Simulation summary

DFT-PBEsol predicts that CaCo$_{2}$As$_{2}$ (I4/mmm) has a magnetic moment of 0.24 μB/atom.
DFT-r2SCAN gives Sr2RuFeO6 (C2/m) (-0.5% uniaxial strain along [100]) a largest spin moment on one atom of 3.988 μB, an energy relative to the unstrained cell of 0.234 meV/atom and a uniaxial stress, positive in tension of -1.208 GPa.
r²SCAN+SOC predicts that La$_{2}$Y$_{2}$PtCu$_{3}$ (Cm) (remark: doubtful: it includes the strain energy of another functional's geometry) has an energy relative to the Pmm2 order with 75% unlike pairs of -2.064 meV/atom.
TM predicts that Ga$_{2}$AlPTe$_{3}$ (Cm) (cell parameters taken from Ga$_{2}$AlPSe$_{3}$) has a density of states within about 0.2 eV of the Fermi level of 0.053 states/eV per atom.
DFT (LDA) gives Fe$_{2}$Ir$_{2}$Co$_{2}$GaSi (P$\bar{4}$m2) a magnetic moment of 0.96 μB/atom.
PBEsol+D3 predicts that Ga2SiSe (I-42d) (remark: without LO-TO splitting) has a highest zone-center phonon of 416 cm-1.
DFT-r2SCAN gives YbPdAs (P$\bar{6}$2m) (under 6 GPa pressure) (remark: doubtful: two programs disagree under PBEsol) a density of states within about 0.2 eV of the Fermi level of 0.469 states/eV per atom.
DFT-PBEsol predicts that Li$_{2}$Ba$_{7}$Cd$_{2}$P$_{12}$O$_{40}$ (P$\bar{1}$) has a formation energy of -2.58 eV/atom.
DFT-r2SCAN gives LaKF$_{4}$ (P4/mmm) a formation energy of -4.04 eV/atom.
DFT-PBEsol predicts that Co4Ni (Immm) has a longest distance from Ni to its first shell of neighbours of 2.460 Å.
DFT-r2SCAN predicts that Co$_{6}$In$_{2}$SnSb (P$\bar{6}$m2) has a density of states within about 0.2 eV of the Fermi level of 0.857 states/eV per atom, a spin polarisation near the Fermi level of -61.38 % and a largest spin moment on one atom of 1.805 μB.
DFT-PBEsol gives MgRh$_{6}$Pt (C2/m) a density of 12.39 g/cm³, a mean distance to the nearest neighbour of 2.684 Å, a lattice constant a of 8.530 Å, a lattice constant b of 3.840 Å, a lattice constant c of 7.682 Å and a β of the conventional cell of 116.9 °.
rev-vdW-DF2 predicts that TiZrPtS6 (P3m1) has a density of 4.862 g/cm³, a mean distance to the nearest neighbour of 2.466 Å, a lattice constant a of 3.545 Å, a lattice constant c of 16.53 Å and a mean distance from the Ti site to its 6 nearest neighbours of 2.458 Å.
DFT (LDA) predicts that 2H-YCuO$_{2}$ (P6$_{3}$/mmc) (under biaxial strain of -1.5% in the (0001) plane) has an electron effective mass of 0.67 m_e.
MS2 gives Pd$_{3}$Sn$_{7}$ (Im$\bar{3}$m) (remark: doubtful: it includes the strain energy of another functional's geometry) a formation energy of -0.35 eV/atom.
PBEsol+DMFT predicts that PdNiAu$_{6}$ (I4/mmm) has a largest lasting moment of a d shell in the paramagnet of 0.553 μB, a largest instantaneous moment of a d shell of 1.016 μB and a mass enhancement of the quasiparticles of 1.940.